Calculated properties

Formula  Case  Method  Remark  Result
polar orthorhombic HfO2 (space group Pca2_1) with 6.25% of the cations replaced by Si and 6.25% by Sn  stress-free, one quasi-random Hf28Si2Sn2O64 cell, lowest unconstrained path found for polarization reversal in 32 formula units  r²SCAN+rVV10  the polar phase is strongly distorted; the saddle is unconfirmed  volume per cation site (TS) 34.38 Å^3; calculated bandgap (at the transition state) 4.87 eV
tetragonal P42/nmc ZrO2 with Ca and Mo substituting 6.25% and 6.25% of the cations, respectively  stress-free, one quasi-random Zr28Ca2Mo2O64 cell  r²SCAN+rVV10  -  unit-cell volume per cation site 33.94 Å^3
polar orthorhombic (Pca21) Hf0.5Zr0.5O2 with Ga on 12.5% of the cation sites and compensating vacancies on 3.12% of the O sites  (001) film at -2% biaxial strain, one quasi-random Hf14Zr14Ga4O62 cell, uniform polarization reversal through the tetragonal structure  r²SCAN+rVV10  the tetragonal structure is distorted  volume per cation site (TS) 32.39 Å^3; calculated bandgap (at the transition state) 3.35 eV
non-polar orthorhombic (Pbcn) HfO2 with Y on 6.25% of the cation sites and Ta on 6.25% of the cation sites  clamped to the polar phase's (001) plane at -2% biaxial strain, in its own lowest orientation, one quasi-random Hf28Y2Ta2O64 cell  r²SCAN+rVV10  -  unit-cell volume per cation site 36.26 Å^3; in-plane film stress, averaged over the two in-plane directions (tensile > 0) -2.6 GPa